Computed values

| formula | symmetry | method | remark | magnetization M [μ_B/atom] |
|---|---|---|---|---|
| FeAlGe$_2$ | P$\bar{3}$m1 | r2SCAN meta-GGA | the magnetic order is undecided | 0.10 |
| Zr$_2$WO$_7$ | P2$_1$ | r2SCAN+rVV10 | - | 0.00 |
| Mo7B2 | C2/m | r2SCAN meta-GGA | - | 0.00 |
| Cu$_2$FeAlTe$_4$ | P$\bar{4}$m2 | HSE06 hybrid DFT | - | 0.00 |
| Sr2TaMoO6 | I4/m | r2SCAN meta-GGA | - | 0.00 |
| RbLuCl$_3$ | P6$_3$/mmc | HSEsol | - | 0.00 |
| chromium ruthenium oxide CrRuO4 | I41md | r2SCANh | - | 0.00 |
| PdCuC | P3m1 | r2SCAN meta-GGA | - | 0.00 |
| WSiO$_4$ | C2/m | r2SCAN meta-GGA | - | 0.00 |
| DyMn$_4$Si$_2$ | P4$_2$/mnm | r2SCAN meta-GGA | 4f moments left out | 0.00 |
| Fe$_2$O(AsO$_4$) | C2/c | r2SCAN+U | - | 0.00 |
| YMgCu$_4$ | P6$_3$mc | r2SCAN meta-GGA | - | 0.00 |
| ScNiSb | F-43m | r2SCAN meta-GGA | - | 0.00 |
| BaSr$_2$Tc$_2$O$_7$ | I4/mmm | HSE06 hybrid DFT | - | 0.00 |
| Mn$_4$Cu$_3$Ga | P4/mmm | r2SCAN meta-GGA | - | 0.00 |
| FeGa$_3$O$_6$ | P$\bar{6}$m2 | PBE0 | - | 0.00 |